Calculated properties

amorphous SiO2 with 4.1 OH per 100 Å² of surface, reaction O-H* + SiHCl3 → O-SiHCl2* + HCl, in-plane cell area 1.45 nm²
functional: ωB97M-V//r2SCAN+rVV10
remark: r2SCAN+rVV10 missed its lab check on barriers; a lower path may exist; one patch of a glass that a learned potential made; the reference surface relaxed to a lower form; the slab has a lower form
ETS relative to the separated reactants: 0.24 eV